Compound	Symmetry	System	Method	Remark	Result
H3PO4 attack on a Ga(OH)2(H2O)-AsH2 cluster representing GaAs with Ga–As bond rupture in aqueous medium	-	pathway with the entering group first bound to the metal, at 1 M etchant with 6 more explicit waters	ωB97M-V/C-PCM//B3LYP-D4	this method missed its lab check; the metal has fewer neighbors than in many solids, so may react far more easily than its film; the metal may hold too few waters; ωB97M-V's barriers on metals are below measured ones	overall free-energy barrier ΔG‡ (25 °C, largest climb from the reactants or any earlier minimum) 94.3 kJ/mol; log10(k_Eyring/s⁻¹) per bond at 25 °C with 1 mol/L etchant -3.7
Pbca ZrO2 doped with 3.12% Ge on the cation sublattice plus 1.56% uncompensated vacancies on the O sublattice	-	cell and ions relaxed to zero stress, single Zr31GeO63 SQS cell	LDA	not checked against measurements	calculated bandgap energy (counting any defect levels) 2.52 eV
thermal NiAl ALD (substrate: Al/Ni-terminated NiAl(110), first pulse: Ni(PF3)4, second pulse: Al(CH3CH(CH2)CH3)3)	-	doses: 10 Pa for 2 s then 100 Pa for 10 s, with 5 s purges	a mean-field microkinetic model on rev-vdW-DF2 (worse than guessing on published processes)	this model missed its lab check; no growth of NiAl, with solid C favoured; that may be false, as this functional puts deposition too far uphill	net GPC (Al, 100 °C) 0.00 atoms/nm²; net GPC (Ni, 100 °C) 0.00 atoms/nm²
pristine Co(0001)	-	reaction [C6H5N]H* + MoO2Cl2 → [C6H5N]MoOCl2(OH)* at a full inhibitor layer of aniline (bound by aniline → C6H6N* + ½ H2; 2.0 per nm²), less one molecule per cell,, supercell area 1.47 nm², p_gas = 10 Pa	transition-state theory on optB88-vdW//r2SCAN+rVV10	not checked against measurements; a higher saddle may lie on the way; an upper limit; with estimated vibrations	log10 of the reactive sticking coefficient at 400 °C 0.0
P4mm PbTiO3(001) slab between two RuO2-terminated SrRuO3(001) electrodes held at the same potential	-	PbO-terminated film of 17 cation planes under -1% biaxial strain, cubic perovskite SrRuO3 electrodes coherently strained to the film, sharp interfaces, monodomain	RPBE on r2SCAN+rVV10 geometries	not checked against measurements; sensitive to spin; carriers spilled into the film in r2SCAN+rVV10, so barriers and fields reflect a pinned band edge, not the interface	internal electric field along the film normal (positive along the polarization) -4.1 MV/cm
gas-phase dissociative electron attachment e⁻ + AlH2(nBu) → AlH(nBu)⁻ + H	-	-	r2SCAN-D4//ωB97X-D3(BJ)	not checked against measurements	thermochemical threshold Eth(0 K) 2.62 eV
amorphous In-Ga-Zn oxide (In:Ga:Zn = 5:1:6)	-	O atom (of a hydroxyl; neighbours Zn at 2.03 Å (which has 4 O), In at 2.25 Å (6 O), In at 2.33 Å (6 O); H at 0.971 Å; 0.97 Å from the defect) at interstitial H (charge +1; as a hydroxyl; nearest metals Zn at 2.4 Å, Zn at 2.6 Å, In at 2.7 Å, In at 2.9 Å and Zn at 3.0 Å)	HSE06 ΔSCF on r2SCAN geometries	a learned potential made the glass; without the cell's charged background, about 0.2 eV higher per unit of positive charge	XPS chemical shift ΔEb of the O 1s level relative to its mean in the defect-free film 2.05 eV
monoclinic ZrO2	-	substitutional B impurity at the O site, at the 4e position, surrounded by 3 zirconium and 1 oxygen atoms averaging 2.21 Å away	r2SCAN with HSE06 band edges	such peaks were too low in GaN	luminescence peak if a centre of charge +3 captures a hole radiatively 1.23 eV
adsorbed MoO(NH3)Cl4 on β-phase Mo2N(001) with a mixed Mo–N termination	-	-	optB88-vdW//rev-vdW-DF2	the same calculation in rev-vdW-DF2 missed its lab check	formation energy (reference states: Mo(s), HCl(g), NH3(g), H2O(g), H2(g)) -7.39 eV
V_O near the a-Al2O3/a-InGaZnO4 interface	-	0.2 Å deep in a-InGaZnO4 from interface 1, bonded to 1 Al, 1 Ga and 1 Zn, for EF at the valence band edge of a-InGaZnO4 and O2 molecules as the reservoir	HISS	one site in one model; a lower structure may be missing; not checked against measurements	formation energy for a defect charge of +2 -2.75 eV
slab model of the monoclinic Hf0.5Zr0.5O2 (-111) surface (P21/c, free-standing, 5 cation layers)	-	alternating Hf and Zr planes, 4 H2O adsorbed per 44 Å² cell on each surface	r2SCAN+rVV10	not checked against measurements; some molecules are loosely bound and turn easily; sensitive to the arrangement of H	cation sublattice layer spacing L1–L2 (L1 at the face with the higher vacuum level E_vac) 3.140 Å; cation sublattice layer spacing L2–L3 (L1 at the face with the higher vacuum level E_vac) 3.149 Å; cation sublattice layer spacing L3–L4 (L1 at the face with the higher vacuum level E_vac) 3.149 Å; cation sublattice layer spacing L4–L5 (L1 at the face with the higher vacuum level E_vac) 3.141 Å
amorphous ternary oxide containing gallium and zinc in a mole ratio of 1 to 2	-	O atom (bonded to 2 Ga and 2 Zn; 3.49 Å from the defect) at interstitial H (charge +1; as a hydroxyl; nearest metals Zn at 2.3 Å, Ga at 2.4 Å, Ga at 2.8 Å, Zn at 3.0 Å and Zn at 3.1 Å)	r²SCAN	not checked against measurements; a learned potential made the glass; includes a lasting rearrangement of the glass; without the cell's charged background, about 0.2 eV higher per unit of positive charge; with the core hole its sign may differ	initial-state chemical shift of the O 1s binding energy from its mean in the defect-free film 0.76 eV; initial-state oxygen 1s core-electron binding energy minus that of the same atom without the defect -0.14 eV
silicon (100) surface in the 2×1 reconstruction with one hydrogen atom bonded to each dimer atom	-	C atom (in C4H10AlO; bonded to 3 H and Al) of the adsorbed product of the step Si-H* + AlMe2(OiPr) → Si-AlMe(OiPr)* + CH4, surface coverage 0.85 nm⁻²	r2SCAN ΔSCF on r2SCAN+rVV10 geometries	not checked against measurements; the product may have lower forms	C 1s core-electron binding energy shift (ΔCEBE) relative to C attached to 3 H and Al in an isolated (CH3)2AlOCH(CH3)2 molecule -1.17 eV; initial-state part of the C 1s shift (relative to C bonded to 3 H and Al in gaseous AlMe2(OiPr)) 0.43 eV; final-state (screening) part of the C 1s shift (relative to C bonded to 3 H and Al in gaseous AlMe2(OiPr)) -1.60 eV
bare TiN(100) surface	-	reaction Ru(dmbd)(CO)3 → Ru(CO)3* + dmbd* (Ru(dmbd)(CO)3 = tricarbonyl(2,3-dimethylbutadiene)ruthenium) at a full inhibitor layer of pyridine (bound by pyridine → C5H4N* + ½ H2; 4.5 per nm²), simulation cell cross-section 1.78 nm²	r2SCAN+rVV10	not checked against measurements; from a constrained structure, not a true saddle	apparent activation energy relative to the separated reactants 5.39 eV; increase in TS energy caused by the inhibitor, relative to the uninhibited surface, each at its best site 6.45 eV
intermediate of the gas-phase reaction Hf(N(CH3)2)3Cp + SiH(NH2)3 → HfH(N(CH3)2)2Cp + Si(NH2)3(N(CH3)2)	-	singlet, with both the old and the new bonds; second reactant: a molecular model of a hydride on nitride; surface modeled: silicon nitride	ωB97X-D3(BJ)	-	length of the Hf–N bond that is cleaved in the reaction 2.42 Å; Mayer bond index of the Hf-N bond that the reaction cleaves 0.34; length of the Si–H bond that is cleaved in the reaction 1.67 Å; Mayer bond index of the Si-H bond that the reaction cleaves 0.54; Hf–H distance (bond formed in the reaction) 2.01 Å; Mayer bond order of the new Hf–H bond made by the reaction 0.40
fluorinated silicate glass (SiOF) containing 7 at.% F (Si36F8O68 cell)	-	one Kr atom, at one supercell's bottleneck, ringed by 8 Si and 8 O atoms and centred 2.41 Å from the nearest atom of the empty host, with a closest Kr–O contact of 2.83 Å	transition-state theory on r2SCAN+rVV10	not checked against measurements; the glass is a bond-switching model; uncertain by an order of magnitude or more; a real film may be far more permeable	log₁₀[P/(mol m⁻¹ s⁻¹ Pa⁻¹)] (that cell, dilute gas, 200 °C) -22.0; log₁₀[P/(mol m⁻¹ s⁻¹ Pa⁻¹)] (that cell, dilute gas, 400 °C) -19.7; log₁₀[P/(mol m⁻¹ s⁻¹ Pa⁻¹)] (that cell, dilute gas, 900 °C) -17.3
the gas-phase reaction TaBr5 + H2O → TaBr4(OH) + HBr	-	-	PBE0-D3(BJ)	not checked against measurements	enthalpy of reaction at 298 K 0.6 kJ/mol; entropy of reaction, ΔS_rxn (T = 298 K, P = 1 bar) 13 J/(mol K)
CCHCCHC(a) → CCHC(a) + CHC(a) on the ruthenium (0001) surface	-	-	harmonic transition-state theory on r2SCAN+rVV10//rev-vdW-DF2	the same calculation in rev-vdW-DF2 missed its lab check on barriers	log10 of the rate constant of the forward reaction in s⁻¹ at 200 °C 1.4; log10 of the rate constant of the forward reaction in s⁻¹ at 300 °C 3.6; log10 of the rate constant of the forward reaction in s⁻¹ at 400 °C 5.1; log₁₀(k_−1/s⁻¹), reverse step, per site with θ = 1 for each reacting adsorbate, T = 300 °C 2.9
amorphous mixed oxide of indium, gallium and zinc in the atomic proportions 1:1:2	-	In atom (bonded to 5 O; 3.95 Å from the defect) at interstitial H (charge -1; as H on metal; nearest metals Zn at 1.7 Å, Zn at 1.7 Å, Zn at 2.7 Å, In at 2.9 Å and Zn at 3.0 Å)	r²SCAN	such values missed their lab check, which had only other elements; a learned potential made the glass; usually not the lowest form at this charge; the sign means little, as η is near 1	indium-115 quadrupolar coupling C_Q -209 MHz; electric-field-gradient (EFG) asymmetry η 0.98
wurtzite ZnO	-	stress-free	LDA	not checked against measurements	electromechanical coupling coefficient k_t² 7.5 %
bond-breaking step that turns adsorbed PF2 into adsorbed PF plus fluorine adatom on Ni/Si-terminated NiSi(111)	-	-	RPBE//rev-vdW-DF2	not checked against measurements	ΔrE for separately adsorbed species -1.39 eV
Ti	P63/mmc	Sb on Ti's site at the I2 stacking fault on (0001)	r²SCAN	this method missed its lab check; the reference site may not be converged	Δγ per 1% of sites (dilute random solution estimate) -35.3 mJ/m²
InGaZnO4	P2/m	Ag on Ga's site, with its cations ordered, net spin 1 μB at charge -1 and 0 μB at charge -2	HSE06 + one-dimensional multiphonon theory	from an extrapolated curve; other routes probably dominate; depends on where the coupling is taken; such values missed their lab check badly, and real capture can be far faster	direct nonradiative multiphonon hole capture cross section at T = 300 K, initial charge state -2 4.1e-19 cm²; direct nonradiative multiphonon hole capture cross section at T = 150 K, initial charge state -2 2.7e-20 cm²; direct nonradiative multiphonon hole capture cross section at T = 450 K, initial charge state -2 4.4e-18 cm²; Cp (300 K, direct multiphonon capture, defect charge q = -2 before capture) 3.4e-12 cm³/s; local Arrhenius activation energy of the cross-section for capturing a hole at charge -2, near 300 K 0.14 eV
gas-phase SiHCl3 + CH3 → SiCl3 + CH4 abstraction transition state	-	along the doublet reaction coordinate	ωB97X-D3(BJ)	-	magnitude of the imaginary vibrational frequency 962 cm-1; overall charge on the first reactant's atoms by Hirshfeld (stockholder) partitioning -0.04 e; integrated spin density on the atoms of reactant 1 0.33